| Crystal | Space group | Case | Method | Remark | Result |
|---|---|---|---|---|---|
| gas-phase dissociative ionization e⁻ + Si(OH)2(OEt)2 → Si(OH)2(OEt) + OEt⁺ (rearranged) + 2 e⁻ | - | - | r²SCAN-D4//ωB97X-D3(BJ) | not checked against measurements | thermodynamic threshold energy at 0 K 11.37 eV |
| amorphous oxide with a metal composition of In:Ga:Zn = 1:3:2 | - | O atom (bonded to 1 In, 1 Ga and 1 Zn; 3.11 Å from the defect) at an O vacancy holding two H (charge +2; as one H on metal and a hydroxyl; the missing O was bonded to 1 In, 1 Ga and 2 Zn; nearest metals Ga at 1.7 Å, Zn at 2.1 Å, Zn at 2.3 Å, In at 2.8 Å and Ga at 3.5 Å) | LAK on r²SCAN geometries | such values missed their lab check; a learned potential made the glass | C_Q (e²qQ/h) of ¹⁷O 4.96 MHz |
| Pca2₁ Hf₀.₅Zr₀.₅O₂ with 18.8% Sn on the cation sites | - | fully relaxed (zero stress), one Hf₁₃Zr₁₃Sn₆O₆₄ SQS realization, single ferroelectric domain, Voigt axes 1 ∥ long lattice vector and 3 ∥ P counted from fluorite | r²SCAN+rVV10 | not checked against measurements | e33 -2.68 C m⁻²; e31 -3.85 C m⁻²; e32 -2.33 C m⁻²; e15 -0.59 C m⁻²; e24 0.33 C m⁻² |
| transition state of the gas-phase abstraction Ir(EtCp)(chd) + CH3 → Ir(cyclo[C(CH2CH2)CHCHCHCH])(chd) + CH4 | - | doublet path; chd: 1,3-cyclohexadiene | ωB97X-D3(BJ) | - | bond-breaking C···H distance 1.33 Å; bond order (Mayer) of the C–H bond undergoing cleavage 0.53; C···H separation in the nascent bond 1.37 Å; MBO(C···H) for the bond being formed 0.54 |
| free-standing (1̄01) slab of monoclinic (P21/c) ZrO₂ with 8 cation layers | - | relaxed in-plane lattice parameters, as-cut surface areas, clean surfaces | r²SCAN+rVV10 | not checked against measurements | magnitude of the in-plane cation–anion polar displacement at the film center 0.036 Å; absolute out-of-plane polar displacement of the cations with respect to the anions at mid-film 0.000 Å |
| clean W(110) | - | reaction Hf(NMe2)4 → C8H23HfN4* + H* (by C-H scission; Hf(NMe2)4 = tetrakis(dimethylamido)hafnium) at a full inhibitor layer of methoxytrimethylsilane (bound by SiMe3(OMe) → SiC4H11O* + ½ H2; 2.7 per nm²), less one molecule per cell,, simulation cell cross-section 1.48 nm² | optB88-vdW//r²SCAN+rVV10 | not checked against measurements | ΔE‡ relative to the separated reactants -0.44 eV; transition-state energy difference between the inhibited and uninhibited surfaces (inhibited − uninhibited, each at its best site) 2.48 eV; reaction energy before product desorption, relative to the separated reactants -1.55 eV |
| α-quartz SiO2 | P3221 | Al on Si's site next to interstitial H, charge +1, spin 1/2, about C1 symmetry, nucleus: O with 2 Si at 1.60 to 1.63 Å, 2.54 Å from the atom with the most spin | DD-PBE0 on HSE06 geometries | HSE06, which gave the structure, may spread the hole too far | ¹⁷O isotropic hyperfine coupling constant -15.2 MHz; oxygen-17 anisotropic hyperfine constant b, defined by A∥ = a + 2b -11.6 MHz; ¹⁷O CQ -5.19 MHz; spin-up minus spin-down electron count in the atom's Voronoi cell 0.060 electrons |
| the gas-phase dissociation W(iPr)Cl5⁺ (rearranged) → W(iPr)Cl4 + Cl⁺ | - | - | ωB97M-V//ωB97X-D3(BJ) | not checked against measurements | D(0 K) 7.80 eV |
| InGaZnO₄ in the amorphous phase | - | O atom (bonded to 2 Ga and 2 Zn at 1.88 to 2.07 Å), defect-free quenched configuration #4 | r²SCAN with semicore states | such values missed their lab check; a learned potential made the glass | C_Q (e²qQ/h) of ¹⁷O 4.09 MHz |
| HfCl4 adsorbed on zinc-blende ZnS(110), with one H2S for each top Zn, a third of them split into SH and H | - | coverage 0.82 per nm², reacted: HfSH2Cl4 (with H2S from the surface, on S and Zn) | rev-vdW-DF2//r²SCAN+rVV10 | not checked against measurements; other products may be lower | ΔE_ads, reactive, from the gas phase (exothermic < 0) -1.01 eV |
| otherwise H-covered Si(001)-2×1 | - | reaction SiH3* + H* → SiH2* + H2(g) (elimination from an adsorbed fragment; the group's H leaves with the other site's H, and its Si atom bonds to that site) at neighbouring atoms of two dimers in one row (Ge-SiH3 and Ge-H), 2.36 nm² cell | r²SCAN+rVV10 | - | Si–Ge distance for the bond formed in the reaction, in the product 2.45 Å |
| N-site vacancy defect within a 180° ferroelectric domain wall lying in the (101̄0) plane of wurtzite AlN | - | zigzag inversion domain boundary (IDB*), charge state q = +1, one defect per 185 Å² of wall | r²SCAN on r²SCAN+rVV10 geometries | not checked against measurements; uncorrected for its images' field, which can attract the wall | defect-to-DW binding energy (positive means attraction) 0.222 eV; absolute domain-to-domain energy difference of the defect 0.000 eV |